When Sc2SnAs (space group No. 166) is calculated with r²SCAN, the lattice parameter along the a axis is 3.782 Å and the c is 22.02 Å.

We ran r²SCAN on V substituting for Ti in Mg2ZrTiO6 (space group P4mm) (1 in 4) and found that its lattice parameter along the a axis is 3.809 Å, its c is 10.38 Å, its average distance from the dopant site to its nearest neighbor is 1.637 Å and its per-atom volume change ΔV/V0 is -0.389 %.

When bromine at the tellurium position (site 3 of 3) in Sc5GeTe5 (space group No. 2) (1 in 15) is calculated with r²SCAN, the lattice parameter along the a axis is 5.791 Å, the length of lattice vector b is 7.099 Å, the c is 8.182 Å, the mean distance between the dopant and its 5 nearest neighbours is 3.015 Å and the per-atom volume change ΔV/V0 is -0.506 %.

We ran r2SCAN+D3(BJ) on Sn substituting for Zr in ZrTe5 (space group Cmcm) (1 in 6) and found that its lattice parameter along the a axis is 4.036 Å, its length of lattice vector b is 14.99 Å, its c is 13.72 Å, its mean distance between the dopant and its 8 nearest neighbours is 3.206 Å and its per-atom volume change ΔV/V0 is 2.417 %.

We ran r²SCAN on In substituting for Ge in Na2TiGeO5 (space group P4/nmm) (1 in 4) and found that its lattice parameter along the a axis is 6.741 Å, its c is 5.197 Å, its mean distance between the dopant and its 4 nearest neighbours is 2.025 Å and its per-atom volume change ΔV/V0 is 4.138 %.

We ran r²SCAN on Sr4As2Te (space group No. 141) and found that its lattice parameter along the a axis is 9.381 Å and its c is 13.25 Å.

We ran r²SCAN on hafnium at the niobium position in MAX-phase Nb2GaC (1 in 16) and found that its lattice parameter along the a axis is 3.144 Å, its c is 13.59 Å, its mean distance between the dopant and its 3 nearest neighbours is 2.233 Å and its per-atom volume change ΔV/V0 is 0.601 %.

We ran r²SCAN on SrYGa4 (space group No. 119) and found that its lattice parameter along the a axis is 4.265 Å and its c is 15.02 Å.

When selenium at the sulfur position (3-fold site) in Mo6TlS8 (space group No. 148) (1 in 16) is calculated with r²SCAN, the lattice parameter along the a axis is 9.334 Å, the c is 11.79 Å, the mean distance between the dopant and its 3 nearest neighbours is 2.503 Å and the per-atom volume change ΔV/V0 is 1.142 %.

When hafnium at the tantalum position (4-fold site) in Ta5B2P (space group No. 69) (1 in 20) is calculated with r²SCAN, the lattice parameter along the a axis is 8.746 Å, the length of lattice vector b is 8.743 Å, the c is 11.47 Å, the mean distance between the dopant and its 4 nearest neighbours is 2.489 Å and the per-atom volume change ΔV/V0 is 0.572 %.

When Co3Cu (space group P3m1) is calculated with GGA-PBEsol, the lattice parameter along the a axis is 2.460 Å and the c is 24.29 Å.

When gold at the nickel position (site 2 of 4) in MnFe6Ni7 (space group No. 123) (7.14% Au) is calculated with GGA-PBEsol, the lattice parameter along the a axis is 2.480 Å, the c is 25.02 Å, the mean distance between the dopant and its 12 nearest neighbours is 2.585 Å and the per-atom volume change ΔV/V0 is 2.862 %.

We ran r²SCAN on nickel at the palladium position (next to 12 Pd) in FePd7 (space group No. 69) (1 in 28) and found that its lattice parameter along the a axis is 5.498 Å, its length of lattice vector b is 5.502 Å, its c is 15.40 Å, its mean distance between the dopant and its 12 nearest neighbours is 2.741 Å and its per-atom volume change ΔV/V0 is -0.679 %.

We ran GGA-PBEsol on MnCoPdNi (space group No. 131) and found that its lattice parameter along the a axis is 3.611 Å and its c is 7.345 Å.

We ran HSE06 on hydrogen at the oxygen position (site 1 of 4) in Mg2SiO4 (space group No. 36) (1 in 24) and found that its lattice parameter along the a axis is 2.796 Å, its length of lattice vector b is 9.341 Å, its c is 9.373 Å, its mean distance between the dopant and its 4 nearest neighbours is 2.007 Å and its per-atom volume change ΔV/V0 is 1.131 %.

We ran GGA-PBEsol on Mg substituting for Ag (10-fold site) in Ba5Ag3 (space group Fmmm) (1 in 12) and found that its lattice parameter along the a axis is 12.35 Å, its length of lattice vector b is 12.36 Å, its c is 16.37 Å, its mean distance between the dopant and its 10 nearest neighbours is 3.842 Å and its per-atom volume change ΔV/V0 is 1.775 %.